DFT results

At the PBEsol level, Pd3Si4 (space group R-3m) shows a formation energy of -0.4 eV per atom.

At the PBEsol level, CoPdSe3 (space group R3c) shows a formation energy of -0.3 eV per atom.

At the r2SCAN+rVV10 level, V4S2Te3Se3 (space group Pm) shows a formation energy of -0.7 eV per atom.

At the PBEsol level, AgCu4In3 (space group P3m1) shows a formation energy of 0.2 eV per atom.

At the PET-OMat-S+D3(BJ) (machine-learned potential) level, Mg3Zn3Se5Te (space group P3m1) shows a formation energy of -0.9 eV per atom.

At the optB86b-vdW level, TaNbBi2P2 (space group Pm) (remark: doubtful: it includes the strain energy of another functional's geometry) shows a formation energy of -0.2 eV per atom.

At the rVV10 level, C4H6N10 (space group P21/c) shows a formation energy of 0.0 eV per atom.

At the PET-OMat-S (machine-learned potential) level, FeTlAl (space group I4mm) shows a formation energy of 0.3 eV per atom.

According to PET-OMat-S (machine-learned potential), Hf3VS8 (space group R-3m) (remark: doubtful: it includes the strain energy of another functional's geometry) has a formation energy of -1.3 eV per atom.

According to HSE06, Ba2GaO4 (space group I4/mmm) has a formation energy of -2.1 eV per atom.

At the MACE-MPA-0 (machine-learned potential) level, Nb7Cr (space group I4/mmm) shows a formation energy of 0.0 eV per atom.

At the PBEsol level, CdHgZn2Te4 (space group Pm) shows a formation energy of -0.3 eV per atom.

At the PBEsol level, V6NiSn (space group Pm-3) shows a formation energy of -0.1 eV per atom.

At the PBEsol level, Na2SnMoN4 (space group I-4) shows a formation energy of -0.3 eV per atom.

According to HSE06, Y3FeIn (space group Pm-3m) (remark: doubtful: it includes the strain energy of another functional's geometry) has a formation energy of 0.2 eV per atom.

At the rev-vdW-DF2 level, MoVPt2Se8 (space group P2) shows a formation energy of -0.4 eV per atom.